Simulation summary

compound; symmetry; case; functional; remark; theoretical Eg (direct) [eV]
ordered W0.5Mo0.5S1.5Se0.5; #156; at 3 gigapascals; GW (G0W0 from LDA); doubtful; 2.229